Relaxed structures from a DFT study of interstitial Si near the interface of HfO2/SiO2 on Si(001)

They can include metastable forms and reference structures, such as a clean host or a free molecule. Learned potentials proposed many of the starting structures, and made any amorphous part.

A periodic cell (H4Hf33O130Si123, charge +2), relaxed in HSE06:
290
Lattice="10.8885 0 0 0 10.8885 0 1.0762 -0.3654 37.9438" pbc="T T T"
O 2.875 2.717 0.126
O 8.346 8.097 0.196
Si 4.041 3.849 0.318
Si 9.472 9.265 0.295
Si 1.62 1.72 0.431
Si 2.023 7.06 0.416
Si 4.127 9.381 0.42
Si 7.223 6.97 0.524
Si 7.525 1.794 0.604
Si 9.193 3.567 0.623
Si 2.858 0.048 1.615
Si 0.262 8.156 1.563
Si 8.501 0.015 1.734
Si 5.689 2.782 1.671
Si 3.047 5.462 1.739
Si 8.337 5.383 1.807
Si 5.656 8.199 1.75
Si 0.128 2.764 1.851
Si 4.294 1.375 2.981
Si 9.812 6.793 3.003
Si 1.561 9.537 2.999
Si 1.581 4.155 3.075
Si 4.374 6.802 3.131
Si 7.056 9.569 3.057
Si 9.816 1.294 3.19
Si 6.953 4.105 3.16
Si 5.656 0.03 4.381
Si 2.955 2.739 4.372
Si 8.382 2.708 4.426
Si 0.243 5.492 4.439
Si 2.944 8.193 4.374
Si 8.433 8.166 4.367
Si 5.679 5.47 4.531
Si 0.293 10.842 4.484
Si 1.637 1.373 5.779
Si 7.016 1.367 5.765
Si 4.284 4.083 5.786
Si 9.762 4.092 5.761
Si 7.09 6.837 5.796
Si 1.604 6.853 5.765
Si 4.315 9.543 5.75
Si 9.773 9.504 5.776
Si 2.984 0.018 7.14
Si 8.405 0.006 7.084
Si 0.246 2.732 7.109
Si 5.675 2.736 7.115
Si 2.952 5.483 7.107
Si 8.427 5.451 7.146
Si 0.245 8.169 7.139
Si 5.695 8.195 7.116
Si 1.601 4.126 8.445
Si 4.353 1.381 8.487
Si 9.75 1.37 8.453
Si 7.034 4.086 8.477
Si 4.334 6.813 8.471
Si 9.783 6.819 8.5
Si 1.611 9.529 8.481
Si 7.075 9.55 8.459
Si 5.746 0.026 9.809
Si 11.093 -0.014 9.794
Si 8.385 2.718 9.831
Si 3.001 2.805 9.779
Si 5.693 5.456 9.838
Si 11.144 5.457 9.829
Si 2.993 8.178 9.837
Si 8.407 8.183 9.836
Si 1.607 1.406 11.002
Si 9.73 4.124 11.142
Si 4.433 9.531 11.142
Si 7.052 1.356 11.242
Si 4.354 4.111 11.231
Si 1.62 6.808 11.186
Si 7.044 6.825 11.194
Si 9.741 9.54 11.221
Si 3.056 0.122 12.28
Si 11.111 2.698 12.351
Si 11.139 8.169 12.524
Si 8.353 -0.044 12.639
Si 5.712 2.736 12.608
Si 3.002 5.503 12.574
Si 8.41 5.493 12.552
Si 5.744 8.183 12.608
Si 1.752 9.63 13.564
Si 1.569 4.029 13.694
Si 9.8 1.379 13.794
Si 4.312 1.316 13.871
Si 7.071 4.122 13.958
Si 9.788 6.848 13.953
Si 4.302 6.903 14.002
Si 7.067 9.482 14.143
Si 0.564 0.189 14.904
Si 2.626 2.453 15.028
Si 10.983 5.181 15.049
Si 8.776 2.981 15.136
Si 3.341 8.81 15.064
Si 5.914 5.738 15.246
Si 5.144 10.412 15.162
Si 8.272 7.846 15.511
O 1.567 1.312 15.58
O 9.876 4.095 15.649
O 7.081 6.763 15.73
O 11.01 10.064 16.139
H 0.863 5.761 16.176
O 3.09 3.248 16.384
O 8.261 2.214 16.497
O 2.51 8.752 16.526
H 5.356 -0.064 16.582
O 5.264 5.263 16.673
O 8.821 8.005 17.091
Si 1.141 9.328 17.15
Si 2.724 3.367 17.932
O 11.278 8.166 17.942
Si 8.05 2.709 18.008
O 6.636 3.488 18.061
Si 5.478 4.607 18.106
O 10.105 5.892 18.129
O 1.209 3.941 18.159
Si 9.855 7.486 18.227
O 1.492 10.45 18.271
O 9.413 3.445 18.501
O 2.829 1.869 18.588
O 3.989 4.144 18.61
Si 10.646 4.48 18.703
O 7.833 1.493 19.025
Si 1.947 0.717 19.204
O 6.062 5.618 19.251
O 9.429 7.853 19.791
O 7.168 10.019 19.83
Si 2.344 6.557 19.88
O 0.797 1.504 20.073
Si 7.839 0.518 20.269
O 10.818 4.666 20.308
O 2.027 8.146 20.289
O 4.476 8.818 20.323
O 2.771 -0.021 20.467
O 9.415 0.226 20.657
Si 6.447 5.277 20.785
Si 3.05 9.233 20.872
O 7.866 4.598 21.149
Hf 6.305 8.802 21.05
Si 10.601 1.111 21.209
O 3.121 5.986 21.252
O 5.258 4.384 21.422
Si 9.543 8.038 21.407
O 2.893 3.307 21.461
O 6.469 6.763 21.481
O 7.15 1.089 21.62
Hf 9.751 4.519 21.894
Si 3.737 4.625 21.883
O 10.794 8.799 22.032
Hf 2.635 1.51 22.124
O 10.105 2.412 22.078
O 8.141 8.58 22.081
O 9.496 6.571 22.177
O 0.659 0.398 22.341
O 2.871 9.352 22.496
O 5.616 9.814 22.591
O 4.323 1.209 22.943
Hf 6.198 0.791 23.326
O 11.293 4.862 23.285
Hf 7.62 6.742 23.333
O 3.644 4.718 23.548
O 1.601 2.248 23.625
Hf 0.979 9.499 23.557
O 6.412 5.142 23.795
O 8.827 4.94 23.968
O 5.96 7.679 24.148
Hf 10.443 1.762 24.152
O 8.461 2.073 24.226
Hf 4.374 9.109 24.184
Hf 1.876 4.094 24.431
O 3.446 7.316 24.375
O 11.583 7.832 24.623
O 10.661 -0.154 24.751
O 5.948 2.178 24.827
Hf 10.385 6.125 24.794
O 8.769 7.5 24.83
O 2.615 10.146 24.814
Hf 7.415 3.689 24.921
Hf 5.027 6.051 24.991
O 5.924 10.396 24.992
O 11.026 3.162 25.445
O 1.303 5.592 25.674
O 2.734 3.01 25.974
O 5.577 4.276 26.004
Hf 2.261 7.387 26.066
Hf 4.581 2.577 26.311
O 6.689 6.346 26.378
O 3.969 8.761 26.398
O 8.489 9.784 26.518
O 3.707 5.921 26.579
O 9.736 6.013 26.668
Hf 8.283 7.584 26.835
O 1.376 0.8 26.891
O 7.867 3.684 26.872
O 1.15 9.081 26.923
Hf 2.878 10.375 26.92
Hf 6.579 10.447 26.877
Hf 10.407 10.446 26.856
O 4.604 0.689 27.107
O 9.871 1.47 27.053
Hf 0.893 2.696 27.337
O 6.557 8.671 27.69
Hf 6.486 4.918 27.879
O 7.146 1.124 28.022
O 9.876 7.936 28.133
O 5.009 3.283 28.2
O 1.988 7.026 28.193
O 10.297 3.897 28.264
Hf 8.776 2.492 28.362
O 2.267 3.791 28.393
Hf 3.244 5.57 28.575
O 7.96 6.123 28.601
Hf 9.886 5.84 28.836
O 5.165 6.256 28.925
O 2.609 9.785 28.924
O 10.526 10.361 28.892
Hf 11.619 8.524 29.045
Hf 5.672 1.733 29.385
O 0.898 1.89 29.404
O 7.233 3.427 29.451
Hf 5.731 8.192 29.468
O 5.394 10.453 29.587
O 3.747 1.493 29.885
O 11.05 6.894 30.145
O 9.188 1.831 30.236
Hf 2.358 2.947 30.305
O 2.947 5.024 30.452
O 7.324 8.136 30.462
Hf 3.557 10.353 30.527
Hf 10.833 0.495 30.628
O 9.521 4.645 30.796
O 4.352 8.476 30.881
O 11.665 9.365 30.931
O 5.816 2.503 31.302
Hf 7.915 3.267 31.459
O 1.954 0.852 31.592
O 1.036 3.68 31.701
Si 10.561 4.49 32.021
Si 7.684 8.386 32.019
O 7.03 4.937 32.111
O 3.466 3.33 32.161
O 9.142 7.816 32.25
Hf 11.131 7.849 32.223
O 9.858 0.148 32.326
O 2.38 7.194 32.285
O 7.467 9.95 32.322
Hf 2.505 5.173 32.545
O 7.772 1.701 32.628
Si 4.809 2.57 32.599
O 11.225 5.798 32.669
O 3.162 9.822 32.671
O 6.459 7.597 32.834
O 4.259 1.063 32.888
Si 8.38 0.255 32.968
Si 2.73 0.462 33.009
O 4.698 5.945 32.988
Hf 4.022 7.946 33.03
O 9.731 3.575 33.099
Si 6.349 5.933 33.158
O 5.434 3.291 33.901
O 11.161 8.717 33.973
O 1.905 0.777 34.312
O 2.426 5.21 34.477
O 7.174 5.824 34.545
O 8.209 0.062 34.573
Si 9.963 3.416 34.78
O 3.379 7.624 34.846
O 11.493 2.86 35.081
O 3.471 2.52 35.325
O 8.762 2.485 35.265
O 9.614 4.896 35.299
O 9.241 7.45 35.259
Si 5.094 2.78 35.443
Si 10.724 8.138 35.417
Si 1.943 1.935 35.472
Si 8.472 6.048 35.521
Si 2.416 6.459 35.508
Si 7.785 1.228 35.616
O 6.175 1.552 35.567
O 11.797 6.979 35.747
O 5.429 3.807 36.647
O 10.796 9.227 36.632
O 1.875 1.238 36.919
O 2.854 5.901 36.951
O 7.859 5.987 37.009
O 8.159 0.776 37.097
H 5.843 9.575 37.142
H 10.722 3.606 37.218
O 4.117 7.882 37.891

A periodic cell (H4Hf33O130Si123, charge +2), relaxed in HSE06:
290
Lattice="10.8885 0 0 0 10.8885 0 1.0762 -0.3654 37.9438" pbc="T T T"
O 2.876 2.737 0.131
O 8.344 8.117 0.185
Si 4.052 3.86 0.293
Si 9.476 9.28 0.266
Si 1.629 1.729 0.425
Si 2.029 7.079 0.41
Si 4.129 9.403 0.421
Si 7.223 6.985 0.497
Si 7.531 1.805 0.605
Si 9.197 3.581 0.622
Si 2.861 0.066 1.623
Si 0.261 8.175 1.551
Si 8.511 0.026 1.728
Si 5.692 2.799 1.664
Si 3.058 5.477 1.724
Si 5.659 8.211 1.74
Si 0.133 2.775 1.843
Si 8.334 5.402 1.795
Si 4.295 1.398 2.981
Si 9.807 6.815 2.993
Si 1.554 9.556 3
Si 7.057 9.586 3.048
Si 1.584 4.175 3.062
Si 4.374 6.82 3.127
Si 9.817 1.312 3.188
Si 6.951 4.127 3.155
Si 5.657 0.05 4.377
Si 8.379 2.728 4.423
Si 2.952 2.763 4.368
Si 0.241 5.512 4.427
Si 2.941 8.211 4.374
Si 8.43 8.186 4.363
Si 0.288 -0.026 4.49
Si 5.676 5.49 4.532
Si 4.311 9.568 5.749
Si 1.634 1.401 5.779
Si 7.01 1.39 5.765
Si 4.275 4.107 5.788
Si 9.759 4.117 5.757
Si 1.595 6.871 5.764
Si 7.086 6.862 5.797
Si 9.762 9.526 5.78
Si 2.981 0.048 7.141
Si 8.392 0.028 7.092
Si 0.241 2.76 7.111
Si 5.663 2.757 7.116
Si 2.941 5.506 7.113
Si 8.424 5.476 7.146
Si 0.235 8.19 7.141
Si 5.69 8.222 7.12
Si 4.344 1.408 8.503
Si 9.743 1.396 8.45
Si 7.019 4.116 8.47
Si 1.591 4.151 8.461
Si 4.321 6.845 8.472
Si 9.773 6.844 8.511
Si 1.601 9.559 8.474
Si 7.058 9.58 8.478
Si 11.086 0.012 9.793
Si 5.723 0.05 9.842
Si 8.367 2.743 9.816
Si 2.99 2.829 9.802
Si 5.678 5.487 9.834
Si 11.137 5.489 9.848
Si 2.983 8.22 9.837
Si 8.394 8.211 9.851
Si 1.595 1.419 11.02
Si 9.701 4.145 11.132
Si 7.047 1.393 11.249
Si 4.345 4.154 11.242
Si 1.619 6.861 11.194
Si 7.012 6.859 11.201
Si 4.396 9.561 11.185
Si 9.736 9.573 11.229
Si 3.015 0.142 12.349
Si 11.076 2.714 12.335
Si 8.379 5.515 12.537
Si 11.135 8.211 12.545
Si 8.347 -0.012 12.645
Si 5.709 2.78 12.612
Si 3.006 5.57 12.586
Si 5.712 8.201 12.645
Si 1.532 4.09 13.62
Si 1.712 9.654 13.674
Si 9.786 1.406 13.814
Si 4.312 1.377 13.886
Si 9.757 6.868 13.919
Si 7.056 4.168 13.972
Si 4.296 6.929 14.094
Si 7.048 9.522 14.144
Si 0.558 0.279 14.99
Si 2.622 2.579 14.967
Si 10.954 5.206 15.013
Si 8.751 3.011 15.134
Si 3.354 8.875 15.146
Si 5.153 10.484 15.193
Si 5.928 5.752 15.336
O 1.581 1.436 15.529
Si 8.266 7.878 15.474
O 9.864 4.12 15.635
O 7.09 6.804 15.807
H 0.844 5.809 16.126
O 3.003 3.493 16.273
O 11.088 10.312 16.387
O 8.211 2.212 16.462
H 5.388 0.001 16.61
O 2.554 8.892 16.672
O 5.338 5.211 16.759
O 8.944 8.092 17.013
Si 1.24 9.569 17.339
Si 2.588 3.442 17.82
Si 7.975 2.642 17.994
O 0.515 8.184 17.976
O 6.463 3.224 18.089
O 1.111 4.083 18.114
O 2.487 1.899 18.232
Si 5.411 4.451 18.165
O 10.212 5.993 18.188
Si 9.849 7.553 18.221
O 9.214 3.62 18.381
Si 1.985 7.037 18.515
O 3.87 4.093 18.599
Si 10.533 4.479 18.712
O 1.628 10.385 18.653
O 8.039 1.397 18.992
Si 1.941 0.915 19.349
O 6.039 5.374 19.342
O 9.382 7.94 19.725
O 7.066 10.017 19.835
O 11.448 1.529 20.006
O 1.939 7.604 20.03
Si 7.831 0.477 20.284
O 10.69 4.52 20.309
O 3.01 0.796 20.53
O 4.432 8.149 20.478
O 9.348 0.112 20.834
Si 6.404 5.119 20.895
Hf 6.242 8.722 21.029
O 7.772 4.344 21.25
Si 3.091 7.673 21.204
Si 10.607 0.994 21.287
Si 9.476 7.94 21.365
O 7.066 1.185 21.518
O 6.52 6.635 21.488
O 5.151 4.315 21.579
O 3.214 6.125 21.72
Hf 9.682 4.348 21.943
O 9.36 6.434 22.022
O 8.094 8.515 22.041
O 10.761 8.614 21.991
O 0.845 0.178 22.17
O 2.755 3.447 22.23
O 10.103 2.241 22.253
Si 3.779 4.733 22.289
Hf 2.651 1.395 22.361
O 2.744 8.698 22.433
O 5.639 9.848 22.476
O 11.244 4.843 23.249
O 4.234 0.845 23.28
Hf 6.279 0.889 23.311
Hf 7.624 6.737 23.325
Hf 0.991 9.315 23.46
O 1.345 1.989 23.824
O 6.392 5.206 23.843
O 3.731 4.862 23.936
O 8.809 4.843 23.973
O 5.986 7.742 24.1
O 8.225 1.973 24.198
Hf 4.49 9.283 24.157
Hf 1.802 3.91 24.272
Hf 10.249 1.668 24.471
O 11.541 7.674 24.608
O 5.743 2.371 24.659
O 3.544 7.516 24.685
O 2.6 10.07 24.716
O 10.628 10.57 24.704
O 8.819 7.377 24.845
O 6.207 10.492 24.841
Hf 7.324 3.697 24.906
Hf 10.371 5.949 24.866
Hf 5.07 6.161 25.105
O 10.917 3.289 25.483
O 1.355 5.456 25.63
O 2.657 3.026 25.957
O 5.618 4.339 26.083
Hf 2.148 7.205 26.066
Hf 4.519 2.695 26.274
O 4.534 9.334 26.32
O 6.734 6.364 26.428
O 8.367 9.738 26.41
O 9.776 1.351 26.73
O 3.747 5.984 26.677
O 1.368 0.83 26.827
O 7.879 3.638 26.842
O 9.856 6.009 26.803
Hf 8.311 7.624 26.835
O 1.286 9.042 26.829
Hf 10.307 10.219 26.773
Hf 6.359 10.34 26.819
Hf 2.85 10.42 26.792
O 4.57 0.886 27.142
Hf 0.934 2.713 27.311
O 9.978 8.292 27.807
O 6.651 8.606 27.766
Hf 6.535 4.911 27.918
O 7.083 1.034 27.953
Hf 8.732 2.299 28.215
O 4.962 3.382 28.235
O 10.25 3.731 28.248
O 1.999 6.999 28.217
O 2.256 3.825 28.399
Hf 3.306 5.57 28.626
O 8.037 6.134 28.641
O 2.641 9.771 28.822
O 10.605 10.452 28.817
Hf 9.898 5.641 28.858
O 5.233 6.244 28.988
Hf 11.654 8.551 28.957
Hf 5.623 1.715 29.27
O 0.928 1.9 29.384
O 7.276 3.357 29.365
Hf 5.804 8.193 29.508
O 5.364 10.41 29.523
O 3.734 1.462 29.872
O 10.923 6.946 30.005
O 9.175 1.754 30.14
Hf 2.378 2.932 30.302
O 2.925 5.019 30.48
O 7.413 8.177 30.477
Hf 3.531 10.314 30.468
Hf 10.851 0.5 30.57
O 9.575 4.546 30.789
O 4.355 8.46 30.876
O 11.722 9.347 30.863
O 5.841 2.445 31.238
Hf 7.922 3.198 31.372
O 1.97 0.832 31.573
O 1.074 3.618 31.744
Si 10.598 4.434 32.038
Si 7.731 8.365 32.046
O 3.517 3.312 32.136
O 7.048 4.879 32.061
Hf 11.163 7.847 32.178
O 9.883 0.108 32.28
O 2.4 7.168 32.274
O 9.182 7.782 32.282
O 7.488 9.913 32.4
O 7.817 1.678 32.597
Si 4.852 2.528 32.554
Hf 2.546 5.142 32.557
O 11.255 5.788 32.589
O 3.165 9.797 32.658
O 6.485 7.546 32.798
O 4.285 1.036 32.872
Si 8.427 0.237 32.963
Si 2.752 0.441 32.983
O 4.72 5.91 32.975
Hf 4.042 7.932 33.002
O 9.771 3.559 33.133
Si 6.377 5.88 33.117
O 5.473 3.251 33.864
O 11.193 8.698 33.936
O 1.933 0.771 34.291
O 2.422 5.199 34.49
O 7.221 5.781 34.499
O 8.296 0.089 34.577
Si 9.998 3.418 34.802
O 3.404 7.61 34.827
O 11.523 2.849 35.102
O 9.258 7.451 35.236
O 3.504 2.504 35.314
O 8.783 2.511 35.304
O 9.662 4.906 35.315
Si 5.128 2.76 35.41
Si 10.741 8.14 35.386
Si 1.975 1.919 35.458
Si 8.498 6.043 35.495
Si 2.431 6.463 35.5
Si 7.825 1.234 35.617
O 6.211 1.536 35.553
O 11.817 6.994 35.746
O 5.451 3.791 36.621
O 10.798 9.235 36.602
O 1.906 1.221 36.908
O 2.869 5.916 36.95
O 7.865 6.005 36.98
O 8.173 0.774 37.104
H 5.844 9.605 37.148
H 10.733 3.62 37.222
O 4.115 7.909 37.891

A periodic cell (H4Hf33O130Si123, charge +1, net moment 1 μB), relaxed in HSE06:
290
Lattice="10.8885 0 0 0 10.8885 0 1.0762 -0.3654 37.9438" pbc="T T T"
O 2.866 2.688 0.134
O 8.332 8.073 0.195
Si 4.037 3.816 0.286
Si 9.468 9.232 0.265
Si 1.604 1.695 0.409
Si 2.012 7.024 0.368
Si 4.113 9.356 0.418
Si 7.21 6.939 0.491
Si 7.514 1.765 0.565
Si 9.183 3.538 0.609
Si 0.25 8.114 1.539
Si 2.834 0.018 1.61
Si 5.678 2.744 1.649
Si 3.03 5.428 1.707
Si 5.641 8.159 1.737
Si 8.485 10.87 1.706
Si 0.11 2.725 1.843
Si 8.313 5.349 1.791
Si 4.279 1.341 2.97
Si 9.794 6.756 2.987
Si 1.538 9.496 2.992
Si 7.042 9.534 3.039
Si 1.568 4.12 3.059
Si 4.35 6.763 3.116
Si 9.791 1.254 3.18
Si 6.933 4.066 3.15
Si 5.637 -0.011 4.372
Si 2.936 2.702 4.365
Si 8.358 2.667 4.424
Si 0.222 5.451 4.428
Si 8.414 8.128 4.356
Si 2.922 8.15 4.372
Si 5.651 5.428 4.523
Si 0.264 10.798 4.482
Si 4.295 9.502 5.749
Si 1.616 1.333 5.774
Si 6.991 1.323 5.767
Si 4.26 4.041 5.79
Si 9.743 4.051 5.76
Si 1.578 6.806 5.767
Si 7.068 6.797 5.79
Si 9.744 9.457 5.782
Si 2.961 -0.022 7.143
Si 8.372 -0.044 7.097
Si 0.224 2.688 7.116
Si 5.648 2.69 7.123
Si 2.919 5.432 7.119
Si 8.403 5.409 7.146
Si 0.216 8.118 7.147
Si 5.672 8.151 7.121
Si 4.324 1.34 8.505
Si 9.728 1.319 8.458
Si 7.014 4.04 8.482
Si 1.572 4.074 8.475
Si 4.307 6.766 8.473
Si 9.755 6.765 8.519
Si 1.583 9.486 8.481
Si 7.039 9.505 8.487
Si 11.069 -0.063 9.808
Si 5.706 -0.013 9.847
Si 2.965 2.743 9.819
Si 8.364 2.664 9.837
Si 5.661 5.401 9.841
Si 2.964 8.136 9.836
Si 11.107 5.4 9.866
Si 8.379 8.133 9.859
Si 1.572 1.337 11.055
Si 9.703 4.038 11.184
Si 1.597 6.774 11.196
Si 7.003 6.767 11.202
Si 4.368 9.495 11.17
Si 9.719 9.495 11.244
Si 7.039 1.318 11.27
Si 4.332 4.061 11.253
Si 2.981 0.042 12.375
Si 11.082 2.612 12.426
Si 5.69 2.687 12.643
Si 8.348 5.407 12.558
Si 2.976 5.466 12.581
Si 5.696 8.143 12.598
Si 11.123 8.13 12.551
Si 8.345 -0.079 12.672
Si 1.565 3.983 13.71
Si 1.679 9.568 13.718
Si 4.294 1.259 13.907
Si 9.789 1.287 13.914
Si 9.755 6.759 13.899
Si 7.024 4.072 14.027
Si 4.262 6.886 14.004
Si 7.023 9.434 14.122
Si 10.958 5.128 15.042
Si 0.568 0.147 15.129
Si 2.652 2.45 15.072
Si 8.742 2.922 15.198
Si 3.292 8.735 15.183
Si 5.114 10.345 15.203
Si 5.857 5.747 15.269
Si 8.262 7.792 15.414
O 1.58 1.337 15.61
O 9.862 4.042 15.657
O 7.065 6.738 15.745
H 0.864 5.745 16.128
O 3.116 3.204 16.442
O 11.199 10.202 16.529
H 5.384 -0.121 16.611
O 8.228 2.173 16.567
O 5.093 5.446 16.692
O 2.511 8.63 16.668
O 8.931 8.015 16.922
Si 1.29 9.33 17.486
O 6.639 3.734 17.838
Si 7.944 2.796 18.03
Si 2.712 3.299 17.996
O 10.16 5.875 17.965
Si 5.38 4.706 18.08
Si 9.838 7.447 18.137
O 1.193 3.89 18.168
O 11.241 8.234 18.219
O 9.355 3.462 18.51
O 3.947 4.162 18.63
O 2.881 1.83 18.675
Si 10.624 4.478 18.665
O 1.945 10.242 18.664
O 7.404 1.74 19.108
O 5.957 5.672 19.276
O 7.322 10.061 19.521
Si 2.286 0.636 19.553
O 9.007 7.656 19.581
Si 7.809 0.582 20.148
Hf 6.541 8.411 20.15
O 9.434 0.627 20.175
O 10.791 4.796 20.229
O 1.039 1.285 20.331
O 3.314 0.145 20.781
Si 6.394 5.182 20.794
O 7.854 4.568 21.048
Si 10.557 1.183 21.147
Si 4.531 9.836 21.085
Si 9.304 8.011 21.171
O 5.272 4.177 21.408
O 6.346 6.667 21.448
O 10.435 9.033 21.453
O 7.238 0.839 21.634
O 3.33 5.875 21.655
Hf 9.756 4.56 21.834
O 7.866 8.539 21.785
O 10.16 2.548 21.973
O 4.016 8.477 22.004
O 9.406 6.657 22.107
O 2.91 3.161 22.202
Si 3.898 4.434 22.202
O 1.507 7.758 22.17
Si 2.961 7.256 22.398
O 10.798 0.304 22.472
O 4.914 -0.218 22.564
Hf 3.226 1.151 23.086
Hf 11.511 9.314 23.149
O 11.313 4.909 23.162
Hf 7.527 6.825 23.236
O 2.455 10.088 23.373
Hf 6.552 0.936 23.508
O 1.507 1.9 23.738
O 4.985 2.159 23.669
O 3.804 4.721 23.834
O 6.475 5.169 23.753
O 8.33 2.083 23.943
O 8.858 4.903 23.912
O 3.322 7.275 24.041
Hf 10.38 1.617 24.058
O 5.847 7.696 24.073
Hf 4.454 9.236 24.096
Hf 1.834 3.906 24.216
Hf 10.379 6.087 24.726
O 11.412 7.887 24.653
O 6.221 10.206 24.732
O 10.607 -0.229 24.79
O 8.682 7.491 24.764
Hf 7.476 3.713 24.928
Hf 5.031 6.002 24.974
O 3.693 0.545 25.079
O 10.994 3.181 25.302
O 1.346 5.563 25.483
O 6.58 1.676 25.597
O 5.605 4.129 25.826
O 2.733 3.069 25.9
O 3.659 8.875 25.945
Hf 4.618 2.325 26.021
Hf 2.11 7.392 25.972
O 6.67 6.301 26.331
O 3.726 6.115 26.502
O 8.562 9.769 26.501
O 9.749 6.052 26.605
Hf 6.764 -0.221 26.707
O 7.975 3.769 26.846
Hf 8.256 7.607 26.778
Hf 10.461 10.458 26.808
O 1.435 0.83 26.865
O 1.227 9.162 26.87
Hf 2.969 10.508 26.912
O 9.907 1.506 26.975
Hf 0.941 2.765 27.178
O 4.767 0.664 27.371
O 6.439 8.826 27.543
Hf 6.481 4.866 27.825
O 5.045 3.234 28.034
O 1.884 6.983 28.053
O 9.903 7.971 28.056
O 7.33 1.042 28.189
O 10.372 3.948 28.197
Hf 8.85 2.517 28.343
O 2.304 3.824 28.311
Hf 3.248 5.6 28.479
O 7.965 6.151 28.527
Hf 9.899 5.882 28.76
O 5.172 6.282 28.827
O 2.74 9.739 28.848
O 10.583 10.384 28.881
Hf 11.652 8.557 28.987
Hf 5.661 1.703 29.248
O 0.929 1.916 29.339
O 7.262 3.45 29.378
Hf 5.747 8.276 29.373
O 5.423 10.453 29.729
O 3.732 1.487 29.86
O 11.052 6.949 30.098
O 9.27 1.914 30.236
Hf 2.382 2.976 30.204
O 2.942 5.097 30.368
O 7.345 8.179 30.367
Hf 3.58 10.347 30.517
Hf 10.883 0.536 30.588
O 9.524 4.675 30.746
O 4.357 8.432 30.832
O 0.882 9.382 30.882
O 5.831 2.513 31.224
Hf 7.914 3.263 31.38
O 1.95 0.862 31.589
O 1.058 3.709 31.624
Si 7.702 8.407 31.928
Si 10.574 4.505 31.954
O 3.494 3.374 32.069
O 7.061 4.936 32.073
Hf 11.154 7.872 32.149
O 9.164 7.85 32.173
O 9.87 0.13 32.261
O 2.388 7.212 32.252
O 7.469 9.958 32.277
Si 4.825 2.596 32.514
Hf 2.509 5.188 32.461
O 7.795 1.713 32.585
O 11.235 5.817 32.605
O 3.213 9.839 32.662
O 6.495 7.6 32.755
Si 8.395 0.259 32.904
O 4.258 1.109 32.863
O 4.727 5.954 32.938
Si 2.747 0.476 32.982
Hf 4.052 7.947 32.956
O 9.779 3.584 33.058
Si 6.375 5.945 33.097
O 5.428 3.302 33.848
O 11.168 8.716 33.931
O 1.924 0.766 34.298
O 2.442 5.208 34.409
O 8.239 0.068 34.519
O 7.187 5.84 34.501
Si 9.988 3.422 34.725
O 3.415 7.618 34.798
O 11.511 2.863 35.066
O 8.792 2.488 35.229
O 9.258 7.444 35.239
O 3.482 2.514 35.318
O 9.627 4.892 35.272
Si 1.955 1.931 35.443
Si 5.106 2.777 35.38
Si 2.445 6.456 35.437
Si 10.746 8.127 35.368
O 6.199 1.559 35.508
Si 8.483 6.043 35.476
Si 7.809 1.233 35.553
O 11.828 6.979 35.706
O 5.431 3.774 36.624
O 10.8 9.196 36.612
O 1.872 1.233 36.898
O 2.869 5.888 36.893
O 8.16 0.775 37.047
O 7.864 5.972 36.97
H 10.726 3.586 37.215
H 5.837 9.562 37.151
O 4.105 7.861 37.886
